Simulation summary

transition-state theory on r²SCAN+rVV10 (no better than guessing on published processes) predicts that the initial uptake of HfI4 after the inhibitor bis(dimethylamino)dimethylsilane (100 Pa; a full layer wherever it stays) on clean Cu(111) vs. amorphous SiO2 with 4.1 OH/nm² (precursor pressure of 10 Pa) (remark: this method missed its lab check on sticking probabilities; first steps on ideal surfaces, not a film's selectivity; one patch of a glass that a learned potential made; the reference surface relaxed to a lower form; the slab has a lower form; this approach missed its lab check on selectivity; uptake on Cu(111) may be too high; uptake on SiO2 may be too high) has a log10 of the uptake selectivity for Cu(111) over SiO2 (ratio of rates) at 150 °C of 4.6, a log10 of the uptake selectivity for Cu(111) over SiO2 (ratio of rates) at 250 °C of 4.8 and a log10 of the uptake selectivity for Cu(111) over SiO2 (ratio of rates) at 350 °C of 4.9.